When a single W adatom on Mo(110) with Ni in a quarter of its top layer is calculated with transition-state theory on PBEsol with r²SCAN+rVV10's prefactor (remark: not checked against measurements; the added element's arrangement is assumed), the k$_{hop}$ per path along the easiest direction (T = 25 °C) is 1.8e-10 s⁻¹, the k$_{hop}$ per path along the easiest direction (T = 100 °C) is 5.2e-06 s⁻¹, the k$_{hop}$ per path along the easiest direction (T = 250 °C) is 0.61 s⁻¹ and the k$_{hop}$ per path along the easiest direction (T = 400 °C) is 400 s⁻¹.

We ran rev-vdW-DF2 on the band of the Si-O stretch of O bonded to Hf and Si (the higher in wavenumber of 2 such; one mode per cell) at the reacting site after the step O-H* + O-Hf(NEtMe)3* → (O)2Hf(NEtMe)2* + HNEtMe (earlier: Hf(NEtMe)4 binds at O-H and loses NEtMe as HNEtMe) on a-SiO$_{2}$ with 4.1 surface OH sites per nm² (cell area 1.5 nm²) (remark: not checked against measurements; one small patch, and a learned potential made the glass; the product may have lower forms) and found that its out-of-plane IR intensity per cell is 120 km/mol.